O interstitial at the Σ5 (310)[001] symmetric tilt grain boundary in CsCl-type RuAl (areal solute density 1/0.84 nm⁻²) was studied in r2SCAN (remark: not checked against measurements), where its solute-induced change in the work of separation per solute atom in the Rice-Wang model, solute staying where cleavage leaves it (negative = embrittling) equals -0.51 eV, its W$_{sep}$(segregated) − W$_{sep}$(clean), as-cleaved solute position equals -0.10 J/m² and its E$_{seg}$^FS of an interstitial solute from bulk RuAl, solute kept at its as-cleaved position (negative = bound) equals -2.21 eV.

Within r2SCAN+rVV10//rev-vdW-DF2, the reaction WOF4* + SiI3* → WOF3* + SiFI3* on Si-terminated tetragonal WSi2(112) (remark: this method puts whole depositions too far uphill) is found to have a reaction energy E$_{rxn}$, non-interacting separate adsorbates of -1.18 eV.

Within ωB97M-V//PBE0-D3(BJ), the gas-phase reaction Ga(OMe) → Ga + OMe (remark: not checked against measurements) is found to have a bond-breaking enthalpy at 298 K of 388.8 kJ/mol, a ΔG (298 K, 1 bar) of 357 kJ/mol, a ΔG (500 K, 1 bar) of 334 kJ/mol and a ΔG (700 K, 1 bar) of 309 kJ/mol.

Within rev-vdW-DF2, the reaction SiF2N(CH3)2* → N(CH3)2* + SiF2* on Si-terminated Mo3Si(110) (remark: not checked against measurements) is found to have a reaction energy E$_{rxn}$, non-interacting separate adsorbates of 0.66 eV.

Si/TiN(100) (single adatom, bare surface) was studied in transition-state theory on RPBE with r2SCAN+rVV10's prefactor (remark: the same calculation in r2SCAN+rVV10 missed its lab check on barriers), where its jump rate per path along the easiest diffusion direction at 25 °C equals 0.025 s⁻¹, its jump rate per path along the easiest diffusion direction at 100 °C equals 17 s⁻¹, its jump rate per path along the easiest diffusion direction at 250 °C equals 30000 s⁻¹ and its jump rate per path along the easiest diffusion direction at 400 °C equals 1.9e+06 s⁻¹.

the O–O-preserving pathway for Ta–N cleavage by H$_{2}$O$_{2}$(aq) in a TaO(OH)$_{2}$-NHTaO(OH)$_{2}$ cluster representing the oxidized surface of tantalum nitride (3 additional explicit waters, etchant concentration 1 mol/L, via initial coordination of the entering group to the metal) was studied in PBE0-D3(BJ)/SMD//B3LYP-D4 (remark: this method missed its lab check; rough, as its top isn't a saddle; the metal has fewer neighbors than in many solids, so may react far more easily than its film; the metal may hold too few waters; ωB97M-V's barriers on metals are below measured ones; forms with a further bridge, which can be much lower, were left out), where its Gibbs free energy of activation ΔG‡ at 25 °C for the greatest climb from the reactants or any previously reached minimum equals 25.8 kJ/mol and its log10 of the reaction rate per bond in 1/s from the Eyring equation at 25 °C with 1 M etchant equals 8.3.

Al on W's site in a stack of monoclinic HfO2(010) between W(110) electrodes with 5.6 more O per nm² (in the electrode's outer plane at interface 1, at a site bonded to 1 O + 10 W, 9.4×10¹³ per cm²) was studied in LAK (remark: one site in one model; not checked against measurements), where its formation energy at the electrode's Fermi level (against fcc Al and bcc W) equals -0.95 eV.

The etch step (*Si)3Si• + BCl3(g) → (*Si)3SiCl + BCl2(g) (the dangling bond taking Cl from BCl3) on slab of Si(111) whose top-layer atoms are each capped with one H (periodic slab with a lateral area of 1.15 nm²) was studied in r2SCAN+rVV10 (remark: a state is metallic, and so sensitive to the k-mesh), where its zero-point energy term ΔZPE in the reaction barrier from the adsorbed state equals -0.03 eV and its ZPE(adsorbed reactant state) − ZPE(separated reactants) equals 0 eV.

A substitutional copper dopant in diamond (C) (charge 0, spin 3/2, about Td symmetry, nucleus: Cu with 4 C at 1.79 Å, part of the defect and with the most spin) was studied in HSE06 (remark: transition-metal guests' couplings missed their lab check; much of the isotropic part may be the PAW potential's error; the orbital term is left out, and may be large), where its isotropic ⁶³Cu HFCC equals -164 MHz.

the gas-phase dissociative ionization e⁻ + Ir(MeCp)(chd) → Ir(MeCp)⁺ + chd + 2 e⁻ (chd: 1,3-cyclohexadiene) was studied in r2SCAN-D4//ωB97X-D3(BJ) (remark: not checked against measurements), where its E$_{th}$ (thermochemical, 0 K) equals 11.21 eV.

A zinc dopant on an aluminum site next to interstitial hydrogen in w-AlN (ground-state structure at each charge state q) was studied in HSE06 (remark: not checked against measurements), where its Ω$_{rel}$ for q = +1 with E$_{F}$ at the valence-band maximum equals 8.8 Å³, its relaxation volume for q = +1, E$_{F}$ at the CBM equals 15.8 Å³, its formation energy shift per percent of tensile biaxial (001) strain, q = +1, at E$_{F}$ = E$_{V}$ equals -10 meV/%, its strain derivative of the defect formation energy for uniaxial stress along [100] (tensile strain positive), charge state +1, E$_{F}$ at the VBM, minimum over defect orientations equals -42 meV/% and its max ∂E$_{form}$/∂ε for [100] uniaxial stress, tension positive, maximum taken over orientations, charge state q = +1, ε$_{F}$ = VBM equals 15 meV/%.

The reaction [C2H5O]* + HfCl4 → Cl* + [C2H5O]HfCl3 at a full inhibitor layer of ethanol (bound by EtOH → C2H5O* + ½ H2; 5.9 per nm²), less one molecule per cell, on bare Mo(110) surface (in-plane cell area 1.54 nm², pressure of the gas 10 Pa) was studied in transition-state theory on rev-vdW-DF2//r2SCAN+rVV10 (remark: not checked against measurements; from a constrained structure, not a true saddle; the reference layer relaxed to a lower form; the top may be a constrained point on the way into the layer; with estimated vibrations), where its log10 k$_{r}$ (reverse reaction, k$_{r}$ in s⁻¹) at 250 °C equals 0.1 and its log10 of the fraction of impinging molecules that react at 250 °C equals -9.7.

NiCl⁻ formation by electron attachment to gas-phase NiCl$_{2}$ with loss of a neutral chlorine atom was studied in B2GP-PLYP-D3(BJ)//ωB97X-D3(BJ) (remark: not checked against measurements; a ground state's spin is unsure), where its E$_{th}$ (thermochemical, 0 K) equals 2.61 eV.

Within transition-state theory on optB88-vdW//r2SCAN+rVV10, the reaction Hf(MeCp)2Me(OMe) → Hf(MeCp)2(OMe)* + Me* (Hf(MeCp)2Me(OMe) = methoxo(methyl)bis(methylcyclopentadienyl)hafnium) on bare W(110) surface (in-plane cell area 1.13 nm², pressure of the gas 10 Pa) (remark: r2SCAN+rVV10 missed its lab check on sticking probabilities; a lower path may exist; crowded by its periodic images; the adsorbed molecule has a nearly broken bond; the saddle may be that of another motion) is found to have a base-10 logarithm of the unimolecular rate constant from the adsorbed state in s⁻¹ at 250 °C of 12.4.

A Ga atom (bonded to 5 O; to 4 O without the defect; 3.33 Å from the defect) at an O vacancy holding one H (charge +1; as H on metal; the missing O was bonded to 4 In; nearest metals In at 2.0 Å, In at 2.3 Å, In at 2.4 Å, In at 2.4 Å and In at 3.4 Å) in amorphous In-Ga-Zn-O (In:Ga:Zn = 3:1:2) was studied in HSE06 on r2SCAN geometries (remark: such values missed their lab check; a learned potential made the glass; the structure isn't a minimum in HSE06; includes a lasting rearrangement of the glass; the sign means little, as η is near 1), where its nuclear quadrupole coupling constant C_Q of ⁷¹Ga equals -23.3 MHz.

Within transition-state theory on r2SCAN+rVV10, the reaction O-H* + HfCpCl3 → O-HfCl3* + CpH (HfCpCl3 = trichloro(cyclopentadienyl)hafnium) at a full inhibitor layer of (dimethylamino)trimethylsilane (bound by SiMe3(NMe2) + H* → SiC3H9* + C2H7N; 2.8 per nm²), less one molecule per cell, on amorphous SiO2 with 4.1 OH per nm² (1.45 nm² cell, gas at 10 Pa) (remark: not checked against measurements; one patch of a glass that a learned potential made; the slab has a lower form; with estimated vibrations) is found to have a log10 of the site-normalised net rate (s⁻¹) at 150 °C, parallel reactions not considered of -11.0, a log10 of the site-normalised net rate (s⁻¹) at 250 °C, parallel reactions not considered of -9.4 and a log10 of the site-normalised net rate (s⁻¹) at 350 °C, parallel reactions not considered of -8.3.

Within ωB97M-V//ωB97X-D3(BJ), the gas-phase dissociative ionization e⁻ + HtBu-amd → (CH3)3CNHC(CH2)NC(CH3)3 + H⁺ + 2 e⁻ (parent molecule: N,N'-di-tert-butylacetamidine) is found to have an E$_{th}$ (thermochemical, 0 K) of 17.55 eV.

Within RPBE on r2SCAN geometries, solute Si atoms in Cu [#225] (remark: the same calculation in r2SCAN missed its lab check on differences between solutes) is found to have an activation energy for vacancy-mediated diffusion at equilibrium, referenced to the most stable site of 1.49 eV.

Reacted SiMe3Cl (split into C3H9Si (on Ir) and Cl (on Ir)) on pristine Ir(111) (adsorbate coverage of 0.98 per nm²) was studied in r2SCAN on r2SCAN+rVV10 geometries (remark: other products may be lower), where its work function with the adsorbate present equals 4.99 eV.

A chromium dopant on a hafnium site in 1T-HfS$_{2}$ was studied in HSE06, where its minimum Cr–S interatomic distance in charge state 0 equals 2.44 Å, its off-center distance of the Cr dopant, charge state 0 equals 0.01 Å, its minimum Cr–S interatomic distance in charge state -1 equals 2.45 Å and its off-center distance of the Cr dopant, charge state -1 equals 0.00 Å.

Within LDA, In-doped wurtzite AlN with In on 33.3% of cation sites (zero pressure, one Al$_{32}$In$_{16}$N$_{48}$ SQS) (remark: the same calculation in r2SCAN+rVV10 missed its lab check) is found to have a high-frequency dielectric constant perpendicular to the c axis of 5.33 and an ε∞ (E ∥ c) of 5.58.

the gas-phase reaction Cu(thd)2 → Cu(thd) + thd (thd: 2,2,6,6-tetramethyl-3,5-heptanedionato) was studied in PBE0-D3(BJ), where its r(Cu-O), leaving ligand, reactant geometry equals 1.903 Å, its total bond order to the leaving ligand (Wiberg-Mayer analysis) equals 0.58, its net charge on the dissociating ligand in the undissociated reactant from Bader analysis equals -0.63 e and its D$_{e}$ to unrelaxed fragments equals 409 kJ/mol.

An O atom (neighbours Ga at 1.85 Å (which has 4 O), Zn at 1.98 Å (4 O), Zn at 2.00 Å (4 O), Zn at 2.29 Å (4 O); 2.15 Å from the defect) at an O vacancy (charge +2; the missing O was bonded to 1 Ga and 2 Zn; nearest metals Zn at 1.9 Å, Zn at 2.0 Å, Ga at 2.2 Å, Zn at 3.3 Å and Ga at 3.5 Å) in amorphous InGaZnO4 of low density (5.24 g/cm³) was studied in r2SCAN (remark: such values missed their lab check; a learned potential made the glass), where its ¹⁷O QCC (C_Q) equals -3.25 MHz and its quadrupolar asymmetry equals 0.64.

Within r2SCAN+rVV10, an MFM capacitor at V = 0 (film: Pca21 Hf$_{0.5}$Zr$_{0.5}$O$_{2}$ (001), both electrodes: WN (0001) with N termination) (8 cation planes thick, ordered alloy, NiAs-type WN strained to fit the film, abrupt single-domain model, polarization counted from cubic fluorite, at the interface that the polarization points toward) (remark: not checked against measurements; the electrode is strained by up to 7.2%; the relaxation didn't fully converge; an electrode reconstructed; the film reconstructed here) is found to have a surface density of contacts between the film's Hf and the electrode's W of 15.1 per nm², a shortest contact distance between film Hf and electrode W atoms of 3.07 Å and a mean separation of film Hf and electrode W atoms in contact across the interface of 3.65 Å.